First-principles data

r2SCAN run on Sc5Sb (Cmmm) finished: average net Bader charge per Sb atom = -2.20 e
r2SCAN run on ordered Au2Ga0.5Al0.5 (#14) finished: average net Bader charge per Au atom = -0.65 e, average net Bader charge per Ga atom = 0.70 e, average net Bader charge per Al atom = 1.90 e